DFT results

| Compound | Case | Method | Remark | Log10 of the equilibrium fractional coverage by the intact molecule, ignoring reactions (250 °C) |
|---|---|---|---|---|
| bare Cu(100) | HfCl4 adsorbed on a full inhibitor layer of aniline (bound by aniline → C6H6N* + ½ H2; 3.9 per nm²), 1.01 nm² cell, gas at 10 Pa | transition-state theory on optB88-vdW//r2SCAN+rVV10 | not checked against measurements; with estimated vibrations | -6.3 |